Ta₃Nb₂ (space group C2/m) by SCAN -> average DOS within approximately ±0.4 eV of the Fermi level 1.264 states/eV per atom
2H-Ag by GGA-PBEsol -> average DOS within approximately ±0.2 eV of the Fermi level 0.296 states/eV per atom, mean Fermi speed 12.98 10⁵ m/s
ScInN2 (space group R-3m), neutral In vacancy, 32-atom cell, from the pure elements by SevenNet-0 (machine-learned potential) -> defect formation energy 1.38 eV
GeBrI (space group P3m1), two-dimensional structure, 3 monolayers by rev-vdW-DF2 (remark: doubtful) -> E_vac − E_CBM 3.86 eV